Computed values

r2SCAN and r2SCAN+rVV10 run on PSe₄Y [P1̄, #2] finished: ε∞ = 6.07, ionic contribution to the dielectric constant = 2.81, optical index n = 2.46, Δn = 0.359, sub-bandgap reflectance = 0.179, electronic polarizability αe = 24.3 Å³ per formula unit
r²SCAN run on B₂BeNa₂O₅ [C2/c, #15] finished: ε∞ = 2.40, ionic contribution to the dielectric constant = 3.10, optical index n = 1.55, Δn = 0.101, sub-bandgap reflectance = 0.047, electronic polarizability αe = 7.81 Å³ per formula unit
HSE run on CoF₈Sb₂ [C2/m, #12] finished: ε∞ = 2.41, optical index n = 1.55, Δn = 0.088, sub-bandgap reflectance = 0.047, electronic polarizability αe = 13.9 Å³ per formula unit
HSE run on BaZrSeS2 [P4/mmm] finished: ε∞ = 8.39, optical index n = 2.90, Δn = 0.013, sub-bandgap reflectance = 0.237, electronic polarizability αe = 22.4 Å³ per formula unit
HSE run on Bi₂Mg₄O₉ (bismuth magnesium oxide) [P3̄c1, #165] finished: ε∞ = 4.03, optical index n = 2.01, Δn = 0.034, sub-bandgap reflectance = 0.112, electronic polarizability αe = 20.7 Å³ per formula unit
HSE run on ZnAlBS4 [I-4] finished: ε∞ = 4.97, optical index n = 2.23, Δn = 0.004, sub-bandgap reflectance = 0.145, electronic polarizability αe = 17.8 Å³ per formula unit
r2SCAN and r2SCAN+rVV10 run on CdZn₂Te₃ (cadmium zinc telluride) [Cc, #9] finished: ε∞ = 7.76, ionic contribution to the dielectric constant = 2.72, optical index n = 2.79, Δn = 0.013, sub-bandgap reflectance = 0.222, electronic polarizability αe = 29.9 Å³ per formula unit
r2SCAN+U and HSE06 run on Ca2CrSbO6 [P21/c] finished: ε∞ = 4.00, ionic contribution to the dielectric constant = 10.1, optical index n = 2.00, Δn = 0.008, sub-bandgap reflectance = 0.111, electronic polarizability αe = 13.7 Å³ per formula unit